1. rutile SnO2 [P42/mnm], F on O's site next to Zn on Sn's site, charge 0, spin 1/2, about Cs symmetry, nucleus: F with 2 Sn at 2.11 to 2.12 Å, part of the defect, 3.33 Å from the atom with the most spin: HSE spin-up minus spin-down electron count in the atom's Voronoi cell -0.001 electrons
2. hexagonal La2O3 [P-3m1], Al on La's site next to Y on La's site, charge +1, spin 1/2, about C1 symmetry, nucleus: Y with 7 O at 2.25 to 2.61 Å, part of the defect, 2.47 Å from the atom with the most spin: HSE (remark: a lower, rearranged state exists) spin-up minus spin-down electron count in the atom's Voronoi cell -0.009 electrons, site-projected net spin of s character (PAW sphere) -0.002 electrons, atomic p spin population ρp (PAW sphere) -0.005 electrons, d-orbital spin population in the atom's PAW sphere -0.009 electrons
3. monoclinic O2Zr, F–Cl complex (F_i–Cl_O), charge -1, spin 1/2, on the O site with 3 Zr at a mean 2.09 Å, about C1 symmetry, nucleus: Zr with 6 O at 2.12 to 2.30 Å and 1 Cl at 2.48 Å, with the most spin: DD-PBE0 on HSE06 geometries spin-up minus spin-down electron count in the atom's Voronoi cell 0.426 electrons
4. wurtzite AlN [P63mc], Zr–Mg complex (Zr_Al–Mg_Al), charge -1, spin 1/2, about Cs symmetry, nucleus: Zr with 5 N at 1.99 to 2.73 Å, part of the defect and with the most spin: HSE spin-up minus spin-down electron count in the atom's Voronoi cell 0.619 electrons, site-projected net spin of s character (PAW sphere) 0.040 electrons, atomic p spin population ρp (PAW sphere) -0.002 electrons, d-orbital spin population in the atom's PAW sphere 0.428 electrons, f component of the site's PAW-sphere spin magnetisation 0.001 electrons
5. wurtzite GaN [P63mc], As on N's site next to Mn on Ga's site, charge -1, spin 5/2, about C3v symmetry, nucleus: Mn with 3 N at 2.05 Å and 1 As at 2.35 Å, part of the defect and with the most spin: DD-PBE0 on HSE06 geometries spin-up minus spin-down electron count in the atom's Voronoi cell 4.414 electrons
6. m-HfO2, Cu–Al complex (Cu_i–Al_Hf), charge -1, spin 1/2, about C1 symmetry, nucleus: Hf with 7 O at 2.07 to 2.26 Å and 1 Cu at 2.71 Å, 2.71 Å from the atom with the most spin: PBEsol on HSE06 geometries (remark: this charge is never the stable one) spin-up minus spin-down electron count in the atom's Voronoi cell 0.101 electrons
7. HfSiO4 [I41/amd], F on O's site next to Y on Hf's site, charge +1, spin 1/2, about Cs symmetry, nucleus: Hf with 8 O at 2.04 to 2.27 Å, 2.27 Å from the atom with the most spin: r2SCAN on HSE06 geometries spin-up minus spin-down electron count in the atom's Voronoi cell -0.007 electrons
8. 4H-CSi, substitutional Ag on the Si site, 4H polytype, charge 0, spin 3/2, on the hexagonal site of Si, about C3v symmetry, nucleus: Si with 4 C at 1.85 to 1.89 Å, 3.13 Å from the atom with the most spin, mean of 3 alike: HSE spin-up minus spin-down electron count in the atom's Voronoi cell 0.012 electrons, site-projected net spin of s character (PAW sphere) -0.002 electrons, atomic p spin population ρp (PAW sphere) -0.003 electrons, d-orbital spin population in the atom's PAW sphere 0.009 electrons
9. cubic O3Y2, vacancy–N complex (v_Y–N_O), charge -1, spin 1/2, on the Y site with 6 O at a mean 2.28 Å, about C1 symmetry, nucleus: Y with 5 O at 2.21 to 2.34 Å and 1 N at 2.55 Å, 2.55 Å from the atom with the most spin: DD-PBE0 on HSE06 geometries (remark: this charge is never the stable one) spin-up minus spin-down electron count in the atom's Voronoi cell 0.001 electrons
10. HfO4Zr [Pc], Mg–C complex (Mg_Hf–C_O), polar orthorhombic phase, Hf and Zr in alternate (001) planes, charge +1, spin 1/2, on the O site with 2 Hf and 1 Zr at a mean 2.11 Å, about C1 symmetry, nucleus: Hf with 6 O at 2.10 to 2.27 Å and 1 C at 2.26 Å, 2.26 Å from the atom with the most spin: DD-PBE0 on HSE06 geometries (remark: this charge is never the stable one) spin-up minus spin-down electron count in the atom's Voronoi cell 0.056 electrons
11. diamond (C), substitutional Na, charge -1, spin 1, about C2v symmetry, nucleus: C with 4 C at 1.52 to 1.55 Å, 2.24 Å from the atom with the most spin, mean of 2 alike: r2SCAN on HSE06 geometries spin-up minus spin-down electron count in the atom's Voronoi cell 0.040 electrons
12. diamond cubic Si [Fd-3m], Na–Au complex (Na_i–Au_Si), charge -1, spin 1/2, about C1 symmetry, nucleus: Si with 4 Si at 2.35 to 2.36 Å, 5.89 Å from the atom with the most spin: DD-PBE0 on HSE06 geometries spin-up minus spin-down electron count in the atom's Voronoi cell 0.035 electrons
13. alpha-Al2O3, La–Hf complex (La_Al–Hf_Al), charge 0, spin 1/2, about C3 symmetry, nucleus: Hf with 6 O at 2.06 to 2.11 Å, part of the defect and with the most spin: PBEsol on HSE06 geometries spin-up minus spin-down electron count in the atom's Voronoi cell 0.474 electrons